amorphous InZnO_x (In/Zn = 1/1), O atom (bonded to 2 In and 2 Zn; 2.94 Å from the defect) at an O vacancy (charge 0; the missing O was bonded to 2 In and 3 Zn; nearest metals Zn at 1.7 Å, In at 2.0 Å, Zn at 2.2 Å, Zn at 2.6 Å and In at 2.6 Å) / r2SCAN (remark: not checked against measurements; a learned potential made the glass; with the core hole its sign may differ) / initial-state O 1s binding energy relative to the average for oxygen in the defect-free film -0.01 eV / defect-induced initial-state shift in the O 1s binding energy of the same atom 0.06 eV
α-cristobalite SiO2(101) with 4.9 single silanols per nm², O atom (in CH3Cl3MoO; bonded to C and Mo) of the adsorbed product of the step O-MoCl4* + MeOH → O-MoCl3(OMe)* + HCl (earlier: MoCl5 binds at O-H and loses Cl as HCl), coverage 0.61 per nm² / r2SCAN on r2SCAN+rVV10 geometries (remark: the product may have lower forms) / ground-state partial charge on O from Bader analysis -1.01 e / q<sub>Bader</sub>(O) with the core hole (hole charge included) -0.67 e / Bader electrons gained by the adsorbate upon core-hole creation (overestimates the charge transfer) 0.25